At the rev-vdW-DF2 level, the reaction CH3CH2C* → CH3CHC* + H* on N-terminated ε-TaN(10-11) (remark: not checked against measurements) shows a ΔE_rxn (species adsorbed separately) of -0.44 eV.
At the RPBE//rev-vdW-DF2 level, the surface step AlH2(N(CH3)2)* → AlH2* + N(CH3)2* on the Al/Ni-terminated NiAl(110) surface (remark: this method puts whole depositions too far uphill) shows a ΔE_rxn (species adsorbed separately) of 0.86 eV.
According to RPBE//rev-vdW-DF2, the decomposition of adsorbed SiH2N(C(CH3)(NCH3))(CH3) to adsorbed N,N'-dimethylacetamidinate and adsorbed SiH2 over Ru(10-11) (Me-amd: N,N'-dimethylacetamidinate) (remark: not checked against measurements) has a ΔE_rxn (species adsorbed separately) of -0.64 eV.
At the rev-vdW-DF2 on r²SCAN+rVV10 geometries level, the reaction La-O + H2O → La-OH + H-O of one molecule with one La-O bond in a-La2Si2O7 (at one 2.16 Å bond picked for a low transition state, with the attacked La bonded to 6 O, and the leaving O to 3 La at angles of 127° and 138° to the bond) (remark: the same calculation in r2SCAN+rVV10 missed its lab check on reaction energies; a learned potential made the glass; other bonds change too; the search is unsure in glasses with a metal; the attacked bond doesn't fully break) shows a product-state energy with the free molecule plus empty glass as the zero of energy (negative = more stable) of -0.89 eV.
At the ωB97M-V//r²SCAN+rVV10 level, the etch step (*N)2SiF2 + H2O(g) → (*N)SiF2(OH) + *NH (H2O breaking the Si-N back bond; once the site has reacted with 1 HF) on amorphous Si3N4 with 4.3 F and 4.3 NH per nm² (at a site where one Si atom starts bonded to F at 1.58, F at 1.58, N at 1.73, N at 1.74 Å, 1.16 nm² cell) (remark: not checked against measurements; its edge-sharing tetrahedra may be unusually reactive; one patch of a glass that a learned potential made; one site of one small amorphous model; the surface is metastable, as it has a lower form) shows an energy of reaction, separated reactants to product of -0.71 eV.
According to r²SCAN+rVV10, the reaction O-H* + Ru(tmm)(CO)3 → O-Ru(CO)3(tmm·H)* (Ru(tmm)(CO)3 = tricarbonyl(trimethylenemethane)ruthenium) at a full inhibitor layer of CF3COOH (bound by CF3COOH + OH* → C2O2F3* + H2O; 3.4 per nm²), less one molecule per cell, on amorphous SiO2 surface bearing 4.1 OH groups per nm² (1.45 nm² cell) (remark: not checked against measurements; one patch of a glass that a learned potential made; the slab has a lower form) has a reaction energy from the separated reactants to the adsorbed products of -0.27 eV.
According to rev-vdW-DF2, SiHCl2* dissociation to SiHCl* + Cl* over the hexagonal MoSi2(10-11) surface with Si termination (remark: not checked against measurements) has a ΔE_rxn (species adsorbed separately) of -0.72 eV.
According to r²SCAN+rVV10//rev-vdW-DF2, the reaction SiBr2N(CH3)2* → SiBrN(CH3)2* + Br* on Si-terminated tetragonal WSi2(112) (remark: not checked against measurements) has a ΔE_rxn (species adsorbed separately) of -0.21 eV.
At the optB88-vdW//rev-vdW-DF2 level, the reaction AlH3I* → AlH2I* + H* on Al-terminated θ-CuAl2(001) (remark: this method puts whole depositions too far uphill) shows a ΔE_rxn (species adsorbed separately) of 0.28 eV.
At the r²SCAN+rVV10 level, the reaction Zr(NMe2)4 → Zr(NMe2)3* + NMe2* (Zr(NMe2)4 = tetrakis(dimethylamido)zirconium) at a full inhibitor layer of acetic acid (bound by AcOH → C2H3O2* + ½ H2; 7.4 per nm²), less one molecule per cell, on clean W(110) (1.48 nm² cell) (remark: not checked against measurements; the inhibitors move aside, over an unknown barrier) shows a reaction energy from the separated reactants to the adsorbed products of 0.97 eV.
At the RPBE//rev-vdW-DF2 level, the reaction Ir(acac)* → Ir(CH3C(O)CC(CH3)O)* + H* on Ir(211) (acac: acetylacetonate) (remark: this method puts whole depositions too far uphill) shows a ΔE_rxn (species adsorbed separately) of -0.04 eV.
According to ωB97M-V//r²SCAN+rVV10, the reaction O-H* + Hf(MeCp)2Me(OMe) → O-Hf(MeCp)2(OMe)* + CH4 (Hf(MeCp)2Me(OMe) = methoxo(methyl)bis(methylcyclopentadienyl)hafnium) at a full inhibitor layer of (dimethylamino)trimethylsilane (bound by SiMe3(NMe2) + H* → SiC3H9* + C2H7N; 2.5 per nm²) on amorphous HfO2 with 6.7 OH per nm² (1.19 nm² cell) (remark: not checked against measurements; a surface atom is drawn up, over an unknown barrier; one patch of a glass that a learned potential made) has a reaction energy from the separated reactants to the adsorbed products of -0.47 eV and a reaction energy including product desorption, relative to the separated reactants of -0.56 eV.